Calculated properties

rock-salt lead telluride, Te vacancy (VTe) by r2SCAN+rVV10 with HSE06 band edges (remark: further charges may be stable) -> transition level above valence band (+2/0) 0.78 eV, transition level below conduction band (+2/0) 0.37 eV
Ag2GaBSe4 (I-4, #82), Ag vacancy (VAg), Wyckoff 2c, x = 0, y = 0.5, z = 0.25 by DFT-HSE06 -> transition level above valence band (0/-1) 0.06 eV, transition level below conduction band (0/-1) 1.87 eV
CuAu-I ordered InGaAs2, complex formed by a Si-on-Ga substitution and an In vacancy (SiGa–VIn), alloy in an ordered configuration by DFT-r2SCAN (remark: Si_Ga–v_In(-1) can rearrange into a lower defect; Si_Ga–v_In(-2) can rearrange into a lower defect; Si_Ga–v_In can rearrange into a lower defect) -> transition level above valence band (-1/-2) 0.34 eV
alpha-quartz germanium dioxide, Mg-on-Ge substitution (MgGe) by PBE0 (remark: the host may rearrange around Mg_Ge(+1); the host may rearrange around Mg_Ge(+2)) -> transition level above valence band (+2/+1) 1.10 eV